| Formula | Symmetry | Case | Theory | Remark | Result |
|---|---|---|---|---|---|
| AgCuHgSiS4 | I-4, #82 | - | r2SCAN meta-GGA | doubtful | hole mass (harmonic mean over directions) 0.440 m_e |
| Zn3CdHg2O6 | Cm, #8 | - | r2SCAN meta-GGA | - | energy of formation -1.08 eV per atom |
| Co8Ge | I4/mmm, #139 | point defect H(i)^0, 27-atom supercell | BEEF-vdW | - | density of states within about 0.4 eV of the Fermi level 1.063 states/eV per atom; spin polarisation near the Fermi level -61.00 %; net spin moment of the cell 34.94 μB; largest spin moment on one atom 1.556 μB |
| ordered Hg0.5Zn0.5S | Pna2_1, #33 | (010) facet, slab thickness = 7.9 Å | r²SCAN+SOC | - | ionization potential 6.17 eV |
| ordered Zr2.5Ti0.5Ir | P-4m2, #115 | - | r2SCAN meta-GGA | - | volume 19.1 Å³ per atom |
| Sc3Cu4Si4 | C2/m, #12 | point defect V(Si)^0 (3-fold site), 33 atoms per supercell, pure elements as reference | DFT-LDA | doubtful: it includes the strain energy of another functional's geometry | defect formation energy 3.21 eV |
| LaVO3 | R-3c, #167 | point defect v(V)^0, 30-atom supercell | r2SCAN meta-GGA | not the ground state | density of states within about 0.4 eV of the Fermi level 0.289 states/eV per atom; spin polarisation near the Fermi level 99.82 %; net spin moment of the cell 7 μB; largest spin moment on one atom 1.394 μB |
| Sn2HfSiO6 | R3, #146 | ultrathin sheet, 1L | optB88-vdW | - | ionization potential 5.56 eV |
| Hf5MoSi4 | P4/m, #83 | point defect Mo(i)^0, 30 atoms per supercell, pure elements as reference | r2SCAN meta-GGA | - | defect formation energy 4.54 eV |
| La3ZnIn2 | P4/mmm, #123 | - | HSE06 hybrid DFT | - | density of states within about 0.2 eV of the Fermi level 0.569 states/eV per atom |
| Sc6S5 | C2/m, #12 | (110) facet, slab thickness = 10.3 Å | PET-OMAD-S (machine-learned potential) | - | surface energy 1.13 J/m² |
| MnRuNiAl | F-43m | Co substituting for Ru, 1 in 8 | rMS-RPBEl | - | density of states within about 0.4 eV of the Fermi level 0.512 states/eV per atom; spin polarisation near the Fermi level 79.23 %; net spin moment of the cell 33.09 μB; largest spin moment on one atom 3.393 μB |